DFT results

Compound	Space group	Method	Result
Cu3AsSeS3	Cm	r2SCAN meta-GGA	root-mean-square displacement of copper atoms along a at 298 K 0.120 Å; √⟨u_b²⟩ of Cu at 298 K 0.125 Å; rms displacement of Cu along c at 298 K 0.122 Å; root-mean-square displacement of arsenic atoms along a at 298 K 0.086 Å; √⟨u_b²⟩ of As at 298 K 0.089 Å; rms displacement of As along c at 298 K 0.087 Å
Nb2B3	Cmcm	r2SCAN meta-GGA	root-mean-square displacement of niobium atoms along a at 298 K 0.048 Å; √⟨u_b²⟩ of Nb at 298 K 0.044 Å; rms displacement of Nb along c at 298 K 0.044 Å; root-mean-square displacement of boron atoms along a at 298 K 0.062 Å; √⟨u_b²⟩ of B at 298 K 0.059 Å; rms displacement of B along c at 298 K 0.057 Å
CuC$_4$N$_2$H$_4$Cl$_2$	#12	r²SCAN+rVV10	root-mean-square displacement of copper atoms along a at 298 K 0.145 Å; √⟨u_b²⟩ of Cu at 298 K 0.084 Å; rms displacement of Cu along c at 298 K 0.151 Å; root-mean-square displacement of carbon atoms along a at 298 K 0.129 Å; √⟨u_b²⟩ of C at 298 K 0.096 Å; rms displacement of C along c at 298 K 0.159 Å
Cu1 La3 O2 S3	#62	r2SCAN meta-GGA	root-mean-square displacement of oxygen atoms along a at 298 K 0.082 Å; √⟨u_b²⟩ of O at 298 K 0.079 Å; rms displacement of O along c at 298 K 0.089 Å; root-mean-square displacement of sulfur atoms along a at 298 K 0.084 Å; √⟨u_b²⟩ of S at 298 K 0.090 Å; rms displacement of S along c at 298 K 0.091 Å
Zn2VO4	Imma	r²SCAN+U	root-mean-square displacement of zinc atoms along a at 298 K 0.082 Å; √⟨u_b²⟩ of Zn at 298 K 0.077 Å; rms displacement of Zn along c at 298 K 0.083 Å; root-mean-square displacement of vanadium atoms along a at 298 K 0.067 Å; √⟨u_b²⟩ of V at 298 K 0.071 Å; rms displacement of V along c at 298 K 0.070 Å
LaSiF7	P21/c	r2SCAN meta-GGA	root-mean-square displacement of lanthanum atoms along a at 298 K 0.073 Å; √⟨u_b²⟩ of La at 298 K 0.100 Å; rms displacement of La along c at 298 K 0.075 Å; root-mean-square displacement of silicon atoms along a at 298 K 0.081 Å; √⟨u_b²⟩ of Si at 298 K 0.084 Å; rms displacement of Si along c at 298 K 0.079 Å
Mg1 O1	#166	r2SCAN meta-GGA	rms displacement of Mg along c at 298 K 0.065 Å; root mean square atomic displacement (Mg, ⊥ c, 298 K) 0.064 Å; rms displacement of O along c at 298 K 0.064 Å; root mean square atomic displacement (O, ⊥ c, 298 K) 0.066 Å
Mg3 Ni1 O4	#65	r²SCAN+U	root-mean-square displacement of magnesium atoms along a at 298 K 0.063 Å; √⟨u_b²⟩ of Mg at 298 K 0.063 Å; rms displacement of Mg along c at 298 K 0.062 Å; root-mean-square displacement of nickel atoms along a at 298 K 0.058 Å; √⟨u_b²⟩ of Ni at 298 K 0.058 Å; rms displacement of Ni along c at 298 K 0.058 Å
kesterite-type Cu$_2$ZnSnSe$_4$	-	r2SCAN meta-GGA	rms displacement of Cu along c at 298 K 0.130 Å; root mean square atomic displacement (Cu, ⊥ c, 298 K) 0.132 Å; rms displacement of Zn along c at 298 K 0.116 Å; root mean square atomic displacement (Zn, ⊥ c, 298 K) 0.117 Å; rms displacement of Sn along c at 298 K 0.097 Å; root mean square atomic displacement (Sn, ⊥ c, 298 K) 0.099 Å
BaPdWO6	P312	r2SCAN meta-GGA	rms displacement of O along c at 298 K 0.115 Å; root mean square atomic displacement (O, ⊥ c, 298 K) 0.101 Å
ordered In$_{0.125}$Ga$_{0.875}$N	#8	r2SCAN meta-GGA	root-mean-square displacement of nitrogen atoms along a at 298 K 0.064 Å; √⟨u_b²⟩ of N at 298 K 0.064 Å; rms displacement of N along c at 298 K 0.064 Å
junitoite (CaZn$_2$Si$_2$O$_7$·H$_2$O)	-	r2SCAN meta-GGA	root-mean-square displacement of oxygen atoms along a at 298 K 0.101 Å; √⟨u_b²⟩ of O at 298 K 0.100 Å; rms displacement of O along c at 298 K 0.093 Å